DFT results

At the r2SCAN meta-GGA level, the (001) surface of orthorhombic LaPt2Cu3 (space group Cmmm, No. 65) (terminated by a half-occupied layer of LaCu2 over Pt2Cu) shows a surface energy γ of 1.8 J m⁻².
At the r2SCAN meta-GGA level, the (001) surface of wollastonite (calcium metasilicate) (space group P-1, No. 2) (terminated by O over Ca and SiO) shows a surface energy γ of 0.8 J m⁻².